| compound | case | method | remark | maximum possible log10 k∞ at 200 °C, k∞ in s⁻¹ | maximum possible log10 k∞ at 300 °C, k∞ in s⁻¹ | maximum possible log10 k∞ at 400 °C, k∞ in s⁻¹ |
|---|---|---|---|---|---|---|
| gas-phase reaction AlCl2(NHMe) → AlCl2 + NHMe | - | a collision-limit estimate on PBE0-D3(BJ) | not checked against measurements | -24.5 | -16.9 | -11.6 |
| gas-phase reaction [Be(OiPr)2]2 → 2 Be(OiPr)2 | - | a collision-limit estimate on CCSD(T)//PBE0-D3(BJ) | not checked against measurements | -5.6 | -0.8 | 2.6 |
| the gas-phase reaction Sr(dmae)2 → Sr(dmae) + dmae | dmae: 2-dimethylaminoethoxo | a collision-limit estimate on PBE0-D3(BJ) | not checked against measurements | -23.6 | -15.8 | -10.4 |
| gas-phase reaction SiF3I → SiF3 + I | - | a collision-limit estimate on ωB97M-V//PBE0-D3(BJ) | not checked against measurements | -19.1 | -12.9 | -8.5 |